Compound & Space group & Functional & V/N [Å³/atom] \\
\hline
Cu$_{3}$Au$_{5}$ & P4/mmm & PBEsol & 14.9 \\